Ti2MnIr2AuGa2 (Pmm2) | r2SCAN | magnetic moment 0.0 μB/atom
Y6RuSb2 (P-62m) | r2SCAN+rVV10 | magnetic moment 0.1 μB/atom
CaPbCu2F8 (I-4) | r2SCAN | magnetic moment 0.0 μB/atom
Ba6RhSb2 (P-62m) | r2SCAN+rVV10 | magnetic moment 0.0 μB/atom